DFT results

[HSE06] missing O atom near the interface of SiO2 with 4H-SiC(11-20), a-SiO2 side, 1.7 Å from interface 2, site with 2 Si nearest neighbors (remark: one site in one model; one charge is only metastable; this method missed its lab check): (0/-1) charge transition level above the VBM of 4H-SiC = 3.46 eV, thermodynamic charge-transition level ε(0/-1) below the conduction-band minimum of 4H-SiC = -0.32 eV, thermodynamic transition level ε(0/-1) relative to the valence band maximum of amorphous SiO2 = 5.60 eV, conduction band minimum of amorphous SiO2 minus the (0/-1) charge transition level = 1.87 eV
[r2SCAN] amorphous In-Zn-O with In:Zn = 1:1, O atom (bonded to 2 In and 2 Zn; 3.15 Å from the defect) at an O vacancy holding two H (charge +2; as one H on metal and a hydroxyl; the missing O was bonded to 4 In; nearest metals In at 2.0 Å, In at 2.1 Å, In at 2.4 Å, In at 2.6 Å and In at 3.5 Å) (remark: such values missed their lab check; a learned potential made the glass; the sign means little, as η is near 1): ¹⁷O C_Q = -1.49 MHz, asymmetry ηQ of the quadrupole coupling tensor = 0.92
[ωB97X-D3(BJ)] gaseous CrF2⁻, sextet, anion of: chromium difluoride: distance from central Cr to ligand F = 1.923 angstrom, F-Cr-F bond angle = 180 degrees
[PBE0-D3(BJ)//ωB97X-D3(BJ)] gas-phase abstraction Rh(cod)Cp + CH3 → Rh(cyclo[CH2CH2CHCHCH2CHCHCH])Cp + CH4, cod: 1,5-cyclooctadiene (remark: the same calculation in ωB97M-V missed its lab check on activation energies): ΔH‡(298 K) relative to separated reactants on the doublet surface = 17.9 kJ mol⁻¹
[r2SCAN + defect scattering theory] Al2Lu (Fd-3m), off-center C on Al's site (remark: not checked against measurements): specific residual resistivity (dilute limit) = 25.1 μΩ cm per at.%
[r2SCAN + Boltzmann transport] CaPd5 intermetallic (P6/mmm, #191) (remark: this method missed its lab check): electron-phonon resistivity at 295 K along [100] = 21.8 uOhm cm, phonon-limited electrical resistivity along c at 295 K = 16.2 uOhm cm, direction-averaged phonon-limited resistivity at 295 K = 19.6 uOhm cm
[r2SCAN+rVV10] a free-standing (110) film of 6 cation layers cut from monoclinic (P21/c) HfO2, bare (remark: not checked against measurements): layer-averaged bond length for cation layer 1 (layer 1 outermost, both faces averaged) = 2.063 angstrom, layer-averaged bond length for cation layer 2 (layer 1 outermost, both faces averaged) = 2.121 angstrom, layer-averaged bond length for cation layer 3 (layer 1 outermost, both faces averaged) = 2.116 angstrom
[r2SCAN+rVV10//rev-vdW-DF2] Al(C2H5)3I adsorbed on an aluminum-terminated γ-TiAl(110) slab (remark: the same calculation in rev-vdW-DF2 missed its lab check; the slab's lower magnetic state isn't used): formation energy taking Al(s), CH4(g), HI(g) and H2(g) as the reference states = 2.36 eV